compound & symmetry & functional & volume per atom [A^3/atom] \\
\hline
CdZn$_3$OHSe$_3$Cl & P2$_1$/m, no. 11 & HSE06+D3 & 20.0 \\